DFT results

r2SCAN meta-GGA gives NiAlGe (nickel aluminum germanide) (F-43m, no. 216) (uniaxial strain ∥ [110]: +1.6%) a frequency of the lowest Γ-point optical mode (negative values denote imaginary frequencies) of 202.9 1/cm.
r2SCAN meta-GGA predicts that CsKH2S2 (Pm) has a frequency of the lowest Γ-point optical mode (negative values denote imaginary frequencies) of 32.24 1/cm, an orientationally averaged electronic relative permittivity εr,∞ of 2.690 and a static refractive index n(0) averaged over directions of 1.640.
PET-MAD-S 1.6 (machine-learned potential) gives Y6Mg2AlIn3 intermetallic (I4mm, no. 107) (at the lattice parameters of Y6Zn2AlIn3) a frequency of the lowest Γ-point optical mode (negative values denote imaginary frequencies) of 62.73 1/cm.
DFT (PBEsol) predicts that Zn4CdSeTe4 (Imm2, no. 44) has a frequency of the lowest Γ-point optical mode (negative values denote imaginary frequencies) of 40.11 1/cm.
DFT (PBEsol) gives Ta3Cu2 (I4/mmm) a frequency of the lowest Γ-point optical mode (negative values denote imaginary frequencies) of 99.58 1/cm.
DFT (PBEsol) predicts that SrPb5Te6 (C2/m) has a frequency of the lowest Γ-point optical mode (negative values denote imaginary frequencies) of 34.56 1/cm.
HSE06 hybrid DFT gives PoO2 (Fm-3m, no. 225) (+3% biaxial strain parallel to (001)) a frequency of the lowest Γ-point optical mode (negative values denote imaginary frequencies) of -136.9 1/cm.
GAM predicts that chalcopyrite CdGeAs2 (uniaxial strain ∥ [110]: -3%) has a frequency of the lowest Γ-point optical mode (negative values denote imaginary frequencies) of 46.72 1/cm.
DFT (PBEsol) gives Nb6C2ON3 (Cm) (+1.2% biaxial strain in the (001) plane) a frequency of the lowest Γ-point optical mode (negative values denote imaginary frequencies) of 180.0 1/cm.
PET-OMAD-S (machine-learned potential) gives La3Bi2Se (lanthanum bismuth selenide) (Immm, no. 71) (at the lattice parameters of La3Bi2Te) a frequency of the lowest Γ-point optical mode (negative values denote imaginary frequencies) of 44.56 1/cm.
DFT (PBEsol) predicts that ZrV2Al2 (P4/mbm) has a frequency of the lowest Γ-point optical mode (negative values denote imaginary frequencies) of 72.18 1/cm, a ρph(300 K) in the ab plane of 110.7 μΩ-cm, a c-axis electron-phonon resistivity at 300 K of 19.23 μΩ-cm, an electron-phonon coupling parameter of 0.593 and a mean free path le of conduction electrons at 300 K of 2.555 nm.
HSE06 hybrid DFT gives Ta2NbPt intermetallic (P4/mmm, no. 123) a frequency of the lowest Γ-point optical mode (negative values denote imaginary frequencies) of 67.61 1/cm.
PET-OMat-S (machine-learned potential) gives Cd3FeCu2O6 (cadmium iron copper oxide) (C2/m, no. 12) a frequency of the lowest Γ-point optical mode (negative values denote imaginary frequencies) of -166.5 1/cm.
MACE-MPA-0 (machine-learned potential) gives Zr2Co2Sn intermetallic (Cmmm, no. 65) a frequency of the lowest Γ-point optical mode (negative values denote imaginary frequencies) of 75.82 1/cm.
DFT (PBEsol) gives InGaAlN3 (indium gallium aluminum nitride) (P3m1, no. 156) a frequency of the lowest Γ-point optical mode (negative values denote imaginary frequencies) of 87.51 1/cm.
MACE-MPA-0 (machine-learned potential) gives NiSn2 intermetallic (Fm-3m, no. 225) a frequency of the lowest Γ-point optical mode (negative values denote imaginary frequencies) of 130.9 1/cm.